First-principles data

1. solid Ga(py)Br3, molecular crystal, space group P21/c, 4 formula units per primitive cell: rev-vdW-DF2 mean Ga-Br bond length 2.335 Å, mean Ga-N bond length 2.004 Å, shortest non-bonded Br...H distance between molecules 2.80 Å, shortest non-bonded Br...C distance between molecules 3.61 Å, shortest non-bonded Br...N distance between molecules 3.52 Å, shortest non-bonded Br...Ga distance between molecules 4.31 Å